Computed values

GaN with 8.33% cation-site Lu doping in the layered-hexagonal (h-BN-type) phase, layers held planar (epitaxially strained to the (0001) plane of the wurtzite phase at -1% biaxial strain, single Ga₄₄Lu₄N₄₈ SQS) was studied in DFT-PBEsol (remark: the same calculation in HSE06 missed its lab check), where its computed band gap (counting any defect levels) equals 1.9 eV.
the monoclinic P21/c phase of HfO₂ with 1.56% uncompensated vacancies on the O sublattice (epitaxially matched to polar-phase (001) at 0% in-plane biaxial strain, oriented to minimize its own energy, Hf₃₂O₆₃ cell) was studied in HSE06 on r²SCAN+rVV10 geometries (remark: not checked against measurements), where its computed band gap (counting any defect levels) equals 2.7 eV.